Computed values

Within DFT-HSE06, C15H16O2S2 (P-1) is found to have a calculated band gap of 4.13 eV.
La$_3$B$_2$N$_5$ (P2$_1$/c, no. 14) was studied in DFT-HSE06, where its calculated band gap equals 2.01 eV.
AlLi$_2$BS$_4$ (I$\bar{4}$, no. 82) was studied in DFT-HSE06, where its calculated band gap equals 4.07 eV.
Within DFT-HSE06, ZnBiO$_2$I (P2$_1$/m, no. 11) is found to have a calculated band gap of 3.53 eV.
RhFe$_2$Sc$_8$ (C2/m, no. 12) was studied in DFT-r2SCAN, where its calculated band gap equals 0.00 eV.
C$_{10}$H$_{10}$Cd$_2$N$_4$O$_{10}$ (P2$_1$/c, no. 14) was studied in DFT-HSE06, where its calculated band gap equals 4.42 eV.
Within DFT-HSE06, NiBa$_2$Sb$_2$ (Ibam, no. 72) is found to have a calculated band gap of 0.00 eV.
CsCu2F5 (P21/c) was studied in r2SCAN+U, where its calculated band gap equals 2.85 eV.
PuCuBaTe$_3$ (Cmcm, no. 63) was studied in DFT-HSE06, where its calculated band gap equals 0.98 eV.
Within DFT-HSE06, YbFr$_2$Cl$_4$ (I4/mmm, no. 139) is found to have a calculated band gap of 2.47 eV.
Within GW (G0W0@r2SCAN), HfSr$_6$O$_8$ (Fm$\bar{3}$m, no. 225) is found to have a calculated band gap of 5.79 eV.
ZrTh$_2$Ca$_3$N$_6$ (C2/m, no. 12) was studied in DFT-r2SCAN, where its calculated band gap equals 1.31 eV.